Q: What does HSE06 give for LuIr in P6_3/mmc, #194 (-1.2% strain applied along the [0001] axis)?
A: The theoretical bandgap energy is 0.00 eV.

Q: What does GGA-PBEsol give for InAlN2 in R-3m (+0.8% biaxial strain in the (11-20) plane)?
A: The theoretical bandgap energy is 1.84 eV.
Experiment gives Al0.5In0.5N (alloy, wurtzite, P63mc) an optical gap of 2.56 eV (film, sputtered on sapphire, degenerate n-type 10^20-10^21 cm-3, Burstein-Moss shifted).

Q: What does GGA-PBEsol give for Nb5Ta2 in R-3m, #166?
A: The theoretical bandgap energy is 0.00 eV.

Task: estimate the HSE12 result for Hf3PbO8 in Immm, #71 (biaxially strained by -2% in the (001) plane).
Answer: theoretical bandgap energy 3.82 eV

Task: estimate the CAM-B3LYP result for HgZn4SSe4 in R3m, #160 (biaxially strained by -1% in the (10-10) plane).
Answer: theoretical bandgap energy 3.67 eV

Task: estimate the GGA-PBEsol result for Zn2OSe in P3m1, #156 (at 1 GPa).
Answer: theoretical bandgap energy 0.00 eV

Task: estimate the HSE06 result for CsNaLi2Te2 in P4mm, #99.
Answer: theoretical bandgap energy 2.55 eV

Q: What does DD-r2SCANH give for Sr4N2Se in Cmcm, #63?
A: The theoretical bandgap energy is 1.57 eV.